First-principles data

formula, case, functional, remark, "mean F-Mg ICOHP (added F bonded to 4 Mg, with at least one of those over 0.6 Å above it) [eV]", "mean F-Mg bond order ICOBI (added F bonded to 4 Mg, with at least one of those over 0.6 Å above it)"
"fluorinated MgO(111) with 13.1 bridging F atoms per nm², in which 3.3 O atoms per nm² are then each replaced by 2 F", 0.92 nm² surface cell, r2SCAN+rVV10, "a rebuilt layer, which a real surface needn't reach; from a provisional projection", -1.04, 0.08